Calculated properties

Q: What does r2SCAN+rVV10 give for F_Sb in zincblende GaSb?
A: The Bader charge of the F atom (defect charge 0) is -0.82 e and the Bader charge of the F atom (defect charge -2) is -0.82 e.

Q: What does ωB97M-V/SMD//B3LYP-D4 give for the Si–O bond-breaking reaction of the SiO₂ model cluster Si(OH)₂F-OSi(OH)₃ with HF and H₃PO₄ in water (associative reaction path, 1 M etchant as a preformed complex, 3 added explicit waters) (remark: this method missed its lab check)?
A: The electronic energy of the reactant complex relative to the separated reactants is -57.5 kJ/mol, the electronic energy of the first transition state relative to the separated reactants (Si-F forms and H transfer) is -38.6 kJ/mol, the electronic energy of the first intermediate relative to the separated reactants (adduct) is -61.2 kJ/mol, the electronic energy of the second transition state relative to the separated reactants (H transfer) is -36.8 kJ/mol, the electronic energy of the second intermediate relative to the separated reactants (adduct) is -43.6 kJ/mol and the electronic energy of the third transition state relative to the separated reactants (Si-O breaks) is -47.2 kJ/mol.

Q: What does r2SCAN+rVV10 give for one Ar atom in SiO₂ (amorphous, ordinary density, from bond switching) (TS geometry at one supercell's bottleneck, ringed by 12 Si and 12 O atoms and centred 2.53 Å from the nearest atom of the empty host, with a closest Ar–O contact of 2.74 Å) (remark: the glass is a bond-switching model)?
A: The harmonic wavenumber of the guest with the glass held still (highest mode) is 200 cm-1 and the harmonic wavenumber of the guest with the glass held still (2nd highest mode) is 110 cm-1.

Task: estimate the ωB97X-D3(BJ) result for the InCl₃···SiHCl₃ precursor complex on the gas-phase silylation pathway to In(SiCl₃)Cl₂ + HCl (singlet spin state).
Answer: entropy at 298 K and 1 bar relative to the separated reactants -145.8 J/(mol K), In-Cl distance (additional bond between the two reactants) 2.71 Å, In-Cl Mayer bond order (additional bond between the two reactants) 0.28 and total Hirshfeld charge on the first reactant's atoms -0.19 e

Task: estimate the transition-state theory on optB88-vdW//r2SCAN+rVV10 result for tetrakis(dimethylamido)molybdenum adsorbed on a full inhibitor layer of aniline (bound by aniline + OH* → C6H6N* + H2O; 4.5 per nm²), less one molecule per cell, on amorphous Al2O3 with 7.2 OH per nm² (1.11 nm² cell, gas at 10 Pa) (remark: not checked against measurements; one patch of a glass that a learned potential made; the slab has a lower form; with estimated vibrations).
Answer: log10 of the equilibrium fractional coverage by the intact molecule, ignoring reactions (250 °C) -6.6

Task: estimate the DFT-r2SCAN result for Si segregated at the Σ5 (210)[001] symmetric tilt grain boundary in fcc Ir (substitutional at the most compressed Ir site, one solute per 0.83 nm²) (remark: this method missed its lab check).
Answer: segregation energy from a substitutional site in bulk Ir (negative if bound) -0.07 eV

Q: What does harmonic transition-state theory on rev-vdW-DF2 give for the loss of one Cl atom from adsorbed MoOCl₄ to the Mo(110) surface, leaving MoOCl₃* and Cl*, at a CH₃ precoverage of 7.1 per nm² (lateral cell area: 1.12 nm²) (remark: this method missed its lab check on clean surfaces' barriers; the layer rearranges into a higher form than its reference, and a lower one may exist; the barrier may be too high, as the path starts above the reactants' lowest state; may be too fast, as any rise to the separated fragments isn't counted)?
A: The log10 of the forward rate constant in s⁻¹ (200 °C) is 4.3, the log10 of the forward rate constant in s⁻¹ (300 °C) is 5.8 and the log10 of the forward rate constant in s⁻¹ (400 °C) is 6.8.

Task: estimate the B3LYP-D4/C-PCM result for the aqueous cleavage of the Si-N bond of Si(OH)3-NHCH3 (a cluster model of SiCN) by acid hydrolysis with H3O⁺ (3 further explicit waters, etchant at 1 mol/L, associative path) (remark: this method missed its lab check; ωB97M-V's Si-N barriers are far below those from measured etch rates).
Answer: Gibbs energy rise at 25 °C (between the two points that set ωB97M-V's barrier) 26.1 kJ/mol

Q: What does HSE06 (relaxed in HSE06) give for substitutional Cl on the O site in amorphous In-Zn-O (In:Zn = 5:1) (O site, originally CN = 3 with r(O–In) = 2.09, 2.10, 2.16 Å, EC − EF = 0, w.r.t. ½Cl₂ and ½O₂) (remark: a learned potential made the glass; not checked against measurements; one site in one model; may include the glass's own relaxation; includes a lasting rearrangement of the glass)?
A: The formation energy (charge +1) is 1.20 eV.

Q: What does B2GP-PLYP-D3(BJ)//ωB97X-D3(BJ) give for the gas-phase dissociative ionization e⁻ + AcOH → HOCO + CH3⁺ + 2 e⁻ (parent molecule: acetic acid) (remark: this method's mean absolute error is over its lab check's limit)?
A: The thermochemical threshold energy at 0 K is 13.74 eV.

Q: What does B3LYP-D4/C-PCM give for the third transition state in the aqueous cleavage of the Si-Si bond of SiH2(OH)-SiH2OH (a cluster model of silicon) by water (3 further explicit waters, in pure water, associative path; at this point: 3 H transfers)?
A: The Si-Si distance (bond to the leaving group) is 4.102 Å and the magnitude of the imaginary frequency is 645 cm-1.

Q: What does harmonic transition-state theory on r2SCAN+rVV10//rev-vdW-DF2 give for the reaction Pt(MeCp)(CH3)3* → Pt(MeCp)(CH3)2* + CH3* on Si-terminated PtSi(011) (axes b < a < c) (remark: the same calculation in rev-vdW-DF2 missed its lab check on barriers)?
A: The log10 of the forward rate constant in s⁻¹ (200 °C) is 6.4, the log10 of the forward rate constant in s⁻¹ (300 °C) is 7.6, the log10 of the forward rate constant in s⁻¹ (400 °C) is 8.4, the log10 of the backward rate constant in s⁻¹ (300 °C, per site at unit coverages) is -19.9 and the log10 of the reaction probability per collision from the gas (300 °C) is -0.4.

Task: estimate the PBEsol on rescaled r2SCAN geometries result for a freestanding 1.95 nm (001) film of tetragonal WSi₂ (I4/mmm, #139) (15 atomic layers thick, terminated on each side by Si 1.29 Å above the next W plane before relaxation, current in the [110] direction at 300 K) (remark: not checked against measurements).
Answer: ballistic conductance per width 6.55 G₀/nm, ballistic conductance per cross-sectional area 0.260 ×10¹⁵ S/m², ratio to the bulk's ballistic conductance per area 1.89 and ratio to the bulk's conductivity (at the same constant relaxation time) 1.39

Q: What does LAK + Boltzmann transport with a constant mean free path give for orthorhombic La₂CuGe₆ (Amm2, #38) (r2SCAN-optimized geometry with lattice parameters b < a < c) (remark: the same calculation in r2SCAN missed its lab check; so anisotropic that a polycrystal's value can lie far from the mean)?
A: The ordinary weak-field Hall coefficient at 295 K (negative if electron-like) (field along a) is 9.26 ×10⁻¹⁰ m³/C, the ordinary weak-field Hall coefficient at 295 K (negative if electron-like) (field along b) is 13.3 ×10⁻¹⁰ m³/C, the ordinary weak-field Hall coefficient at 295 K (negative if electron-like) (field along c) is 8.37 ×10⁻¹⁰ m³/C and the ordinary weak-field Hall coefficient at 295 K (negative if electron-like) (averaged over directions) is 10.3 ×10⁻¹⁰ m³/C.

Task: estimate the r2SCAN+rVV10//rev-vdW-DF2 result for SiH3 adsorbed on Co/Si-terminated CoSi(100) precovered with 12.8 Si per nm² (1.17 nm² cell) (remark: the same calculation in rev-vdW-DF2 missed its lab check on clean surfaces; the slab's lower magnetic state isn't used).
Answer: formation energy (against SiH4(g) and H2(g)) -0.52 eV and change in adsorption energy from the clean surface (positive if weaker) 0.93 eV

Q: What does DFT-HSE06 give for Ni3Sn-type MoRh₃ (structure optimized with r2SCAN)?
A: The mean Fermi velocity is 5.06 ×10⁵ m/s.

Q: What does ωB97X-D3(BJ) give for the transition state of the gas-phase silylation Al(N(CH3)2)3 + SiH4 → Al(N(CH3)2)2(SiH3) + HN(CH3)2 (singlet path)?
A: The Al-N distance (breaking bond) is 1.88 Å, the Al-N Mayer bond order (breaking bond) is 0.74, the H-Si distance (breaking bond) is 1.84 Å, the H-Si Mayer bond order (breaking bond) is 0.46, the Al-Si distance (forming bond) is 2.73 Å and the Al-Si Mayer bond order (forming bond) is 0.44.

Task: estimate the scalar-relativistic r2SCAN result for the O + F system (two neutral atoms in free space) (collision: head-on, energy: CM frame, electronic state: lowest found) (remark: not checked against measurements).
Answer: distance of closest approach (at 1 eV) 1.050 Å, distance of closest approach (at 3 eV) 1.000 Å, distance of closest approach (at 10 eV) 0.898 Å, distance of closest approach (at 100 eV) 0.592 Å, distance of closest approach (at 300 eV) 0.4315 Å and distance of closest approach (at 1000 eV) 0.2653 Å

Task: estimate the ωB97M-V//ωB97X-D3(BJ) result for the gas-phase dissociative ionization e⁻ + BCl(NEtMe) → BCl⁺ + NEtMe + 2 e⁻ (remark: not checked against measurements).
Answer: thermochemical threshold energy at 0 K 13.46 eV

Q: What does r2SCAN on HSE06 geometries give for a vacancy of Hf next to a vacancy of O in HfZrO4 (Pc) (polar orthorhombic phase, Hf and Zr in alternate (001) planes, charge -3, spin 1/2, on the O site with 2 Hf and 1 Zr at a mean 2.11 Å, about C1 symmetry, nucleus: O with 1 Hf at 1.94 Å and 1 Zr at 1.99 Å, 3.07 Å from the atom with the most spin) (remark: in a test radical the isotropic part was over 25% off the all-electron value)?
A: The isotropic ¹⁷O hyperfine coupling a is -10.8 MHz and the axial ¹⁷O hyperfine coupling b (A∥ = a + 2b) is -1.60 MHz.

Task: estimate the LAK with a full core hole on r2SCAN geometries result for an O atom (neighbours Zn at 2.01 Å (which has 4 O), In at 2.12 Å (5 O), In at 2.21 Å (6 O), In at 2.33 Å (6 O)) in amorphous In-Ga-Zn oxide (In:Ga:Zn = 4:2:3) (defect-free, quenched sample 1, 1 eV broadening, energy scale calibrated to ZnO's measured peak) (remark: not checked against measurements; a learned potential made the glass).
Answer: peak cross-section of the O K-edge absorption (1st of 2 peaks) 1.15 Mb and peak cross-section of the O K-edge absorption (2nd of 2 peaks) 0.84 Mb

Q: What does DFT-r2SCAN give for the interface between hcp Ru(0001) and bcc Mo(110) (minimum-energy structure of 3 small models, bottom layer first, surface-cell ratio 15:14, strain ≤ 1.4%, close-packed rows misoriented by 11°, random exchange of about 50 at.% between the two interface planes) (remark: the mixing is imposed, and needn't be stable)?
A: The shortest Ru-Mo distance (between the lower Ru and the upper Mo) is 2.38 Å.

Q: What does DFT-r2SCAN give for a Ga atom (neighbours O at 1.83, 1.84 and 1.90 Å; H at 1.79 Å; nearest metal Ga at 2.97 Å; 1.79 Å from the defect) with the most spin in its sphere at an O vacancy holding two H (charge +1; as H2; the missing O was bonded to 4 Ga; nearest metals Ga at 1.9 Å, Ga at 2.2 Å, Ga at 2.3 Å, Ga at 2.3 Å and Ga at 3.3 Å) in a-InGaO (In:Ga = 1:2) (remark: a learned potential made the glass; this form is never the stable one in HSE06)?
A: The net s spin on the atom (in its PAW sphere) is 0.092 electrons, the net p spin on the atom (in its PAW sphere) is 0.099 electrons and the net d spin on the atom (in its PAW sphere) is 0.009 electrons.

Task: estimate the PBEsol on rescaled r2SCAN geometries result for the Cu_Ag–In_Ag defect pair in cubic Ag (Fm-3m, #225) (supercell size: 108 sites) (remark: not checked against measurements; only an order of magnitude, with no vibrational entropy).
Answer: log10 of the equilibrium pairing constant (the pairs' concentration over the product of the lone atoms', all per host atom, in dilute solution at 100 °C) 1.7 and log10 of the equilibrium pairing constant (the pairs' concentration over the product of the lone atoms', all per host atom, in dilute solution at 400 °C) 1.6

Task: estimate the rev-vdW-DF2 on r2SCAN+rVV10 geometries result for one Co atom on free-standing pristine monolayer h-BN, at 2% biaxial tension (remark: not checked against measurements; assumes that the spin changes freely).
Answer: barrier to pass through the sheet from where it lands 4.55 eV

Q: What does r2SCAN ΔSCF on r2SCAN+rVV10 geometries give for an O atom (bonded to H and C; donating an H bond to O) of intact adsorbed HCOOH on bare amorphous InGaZnO4 (coverage 0.86 per nm²) (remark: not checked against measurements; one small patch, and a learned potential made the glass; at best metastable, as a reacted form is lower)?
A: The core-level O 1s binding-energy shift (relative to O bonded to H and C in gaseous HCOOH) is -0.96 eV, the initial-state part of the O 1s shift (relative to O bonded to H and C in gaseous HCOOH) is 0.82 eV and the final-state (screening) part of the O 1s shift (relative to O bonded to H and C in gaseous HCOOH) is -1.78 eV.

Task: estimate the r2SCAN + Boltzmann transport with electron-phonon scattering result for MoPt (Pmma) (axes b < a < c) (remark: this method missed its lab check).
Answer: phonon-limited resistivity at 295 K (along a) 15.8 μΩ cm, phonon-limited resistivity at 295 K (along b) 13.8 μΩ cm, phonon-limited resistivity at 295 K (along c) 32.3 μΩ cm, phonon-limited resistivity at 295 K (from the conductivity's mean over directions) 18.0 μΩ cm and electron mean free path at 295 K, as ρλ over the phonon-limited resistivity 5.55 nm

Q: What does DFT (LDA) give for wurtzite AlN co-doped with Zn (8.33% of cation sites) and Hf (8.33% of cation sites) ((0001) film, εxx = εyy = -3%, single SQS cell (Al₄₀Zn₄Hf₄N₄₈)) (remark: not checked against measurements)?
A: The longitudinal sound speed along c at open circuit is 9.45 km/s.

Task: estimate the ωB97M-V/SMD//B3LYP-D4 result for the acid-hydrolytic rupture of the Si–N linkage of Si(NHSiH₃)(NH₂)₂-NHSiH₃ (a molecular model of silicon nitride) by H₃O⁺ in aqueous media (associative pathway, 3 additional explicit waters, etchant concentration 1 mol/L) (remark: this method missed its lab check; the change with temperature is unreliable; probably overstates the barrier, as another protonated group would leave first; ωB97M-V's Si-N barriers are far below those from measured etch rates).
Answer: Gibbs energy barrier at 80 °C (largest rise from the reactants or any minimum reached first) 68.8 kJ/mol, log10 of the Eyring rate per bond in s⁻¹ (80 °C, 1 mol/L of etchant) 2.7, Gibbs energy barrier at 160 °C (largest rise from the reactants or any minimum reached first) 71.8 kJ/mol and log10 of the Eyring rate per bond in s⁻¹ (160 °C, 1 mol/L of etchant) 4.3

Q: What does binary-encounter-Bethe (BEB) theory on Hartree-Fock orbitals with an ωB97M-V threshold give for gaseous Ta(SH) (name: (sulfanyl)tantalum) (remark: not checked against measurements; Hartree-Fock's electronic state may differ from DFT's; a ground state's spin is unsure)?
A: The electron-impact ionization rate coefficient (Maxwellian electrons, kT = 2 eV) is 1.1e-15 m³/s, the electron-impact ionization rate coefficient (Maxwellian electrons, kT = 3 eV) is 5.8e-15 m³/s, the electron-impact ionization rate coefficient (Maxwellian electrons, kT = 5 eV) is 2.6e-14 m³/s and the electron-impact ionization rate coefficient (Maxwellian electrons, kT = 10 eV) is 9.9e-14 m³/s.

Q: What does r2SCAN+rVV10 give for the etch step (*N)2(*NH)SiF + HF(g) → (*N)2SiF2···*NH2 (HF adding across the Si-N back bond (to *NH), with a neighbouring group of the surface as the proton's relay) on β-Si3N4(0001) with 6.0 OH and 6.0 NH per nm² (1.50 nm² cell) (remark: not checked against measurements; the surface is metastable, as it has a lower form)?
A: The adsorption energy before reaction (negative if bound) is -0.57 eV and the reaction energy (from the separated reactants to the product) is 0.19 eV.

Q: What does RPBE//r2SCAN+rVV10 give for the reaction Ti* + 4 F* + 2 Hhfac(g) → Ti vacancy + TiF2(hfac)2(g) + 2 HF(g) at a top Ti atom (originally bonded to 4 O and 2 F) on anatase TiO₂(101) fluorinated to 10.3 F per nm² (A = 1.16 nm² per surface cell) (remark: r2SCAN+rVV10 missed its lab check on which materials etch)?
A: The overall reaction energy per atom removed is 1.98 eV.